{"compound": "ordered Mg0.5Hg0.25Cd0.25S", "space_group": "I-42m, No. 121", "method": "DFT-HSE06", "theoretical lowest direct bandgap [eV]": 2.62}
{"compound": "Cd2TeS", "space_group": "P3m1", "method": "DFT-HSE06", "theoretical lowest direct bandgap [eV]": 0.89}